## carborundum (SiC) in P63mc, Na interstitial at the C-core 90° basal Shockley partial dislocation, 4H polytype, Burgers vector 1/3⟨1-100⟩, line along ⟨11-20⟩, glide plane (0001), core structure: glide set, with the double-period reconstruction, one defect per 12.3 Å of line
DFT (r2SCAN) results
d_NN(Na) at the dislocation core, q = +1: 2.18 angstrom
Löwdin charge on Na at the dislocation core in charge state +1: 0.81 e
distance from the dislocation core center to the most stable site, q = +1: 1.7 angstrom
excess Voronoi volume of its most stable site in the clean dislocation core, for charge state +1: 3.6 %

## added Na atom in a-ZrO2, q = +1, average of the lowest-energy sites of the cells
DFT (r2SCAN) results
remark: this method missed its lab check; a learned potential made the glass
shortest Na–X distance (X = any atom): 2.23 angstrom